| crystal | space group | method | heat of formation [eV atom⁻¹] |
|---|---|---|---|
| SrTaNO2 | P4mm | DFT-HSE06 | -2.4 |